Calculated properties

formula  system  functional  remark  change in adsorption energy from the clean surface (positive if weaker) [eV]
Zn adatom on Rh(111) precovered with 15.9 Zn atoms per nm²  lateral cell area: 1.57 nm²  r2SCAN+rVV10//rev-vdW-DF2  the same calculation in rev-vdW-DF2 missed its lab check on clean surfaces; the slab's lower magnetic state isn't used; the clean surface's cell may differ in width  1.37
Mo(CH2CHCH2)Cp(CO)2 adsorbed on Mo(110) precovered with 9.1 O per nm²  lateral cell area: 1.75 nm²  RPBE//rev-vdW-DF2  the same calculation in rev-vdW-DF2 missed its lab check on clean surfaces; it may split as it lands  2.22
NO(ads) on Ru(0001) at a preadsorbed p-cymene coverage of 0.6 nm⁻²  1.59 nm² cell, cymene: p-cymene  rev-vdW-DF2  this method missed its lab check on clean surfaces; the clean surface's cell may differ in width  -0.12
Si2H6 adsorbed on Si-terminated Mo3Si(110) precovered with 7.4 Br per nm²  1.35 nm² cell  rev-vdW-DF2  this method missed its lab check on clean surfaces; an adsorbate has partly split; it binds differently on the clean surface  1.41
Al(CH3)2Cl_ad on the CoAl(110) facet terminated by both Al and Co and already bearing PF3 at a surface density of 3.3 nm⁻²  lateral cell area: 0.91 nm²  rev-vdW-DF2  this method missed its lab check on clean surfaces; an adsorbate has partly split; an adsorbed state may be short-lived; it may split as it lands  0.29
CH3CHOH adsorbed on Ir(111) precovered with 2.5 Me-amd per nm²  1.61 nm² cell, Me-amd: N,N'-dimethylacetamidinate  r2SCAN+rVV10//rev-vdW-DF2  the same calculation in rev-vdW-DF2 missed its lab check on clean surfaces; the clean surface's cell may differ in width  0.30
Ni(CH2CHCH2)2_ad on the NiSi(111) facet terminated by both Ni and Si and already bearing N(CH3)2 at a surface density of 2.6 nm⁻²  lateral cell area: 1.16 nm²  RPBE//rev-vdW-DF2  the same calculation in rev-vdW-DF2 missed its lab check on clean surfaces; the layer rearranges into a higher form than its reference, and a lower one may exist; it binds differently on the clean surface  2.53
Al(CH3CH(CH2)CH3)3 adsorbed on Al/Sc-terminated Al3Sc(111) precovered with 2.0 (MeCp) per nm²  lateral cell area: 2.03 nm²  optB88-vdW//rev-vdW-DF2  the same calculation in rev-vdW-DF2 missed its lab check on clean surfaces; it binds differently on the clean surface  0.03
Al(CH3)3 adsorbed on Al/Ni-terminated NiAl(110) precovered with 2.4 dmap per nm²  1.64 nm² cell, dmap: 1-dimethylamino-2-propoxide  r2SCAN+rVV10//rev-vdW-DF2  the same calculation in rev-vdW-DF2 missed its lab check on clean surfaces; the layer has a lower arrangement that the search missed; the clean surface's cell may differ in width; it binds differently on the clean surface  0.65
SiH3CH3 adsorbed on Si-terminated C54-TiSi2(111) precovered with 1.7 C6H6 per nm²  1.82 nm² cell  optB88-vdW//rev-vdW-DF2  the same calculation in rev-vdW-DF2 missed its lab check on clean surfaces; an adsorbed state may be short-lived; the clean surface's cell may differ in width; it binds differently on the clean surface  -0.03